Calculated properties

crystal  space group  functional  electron band mass [mₑ]
trigonal LaAlP2  P3m1  DFT-PBEsol  0.18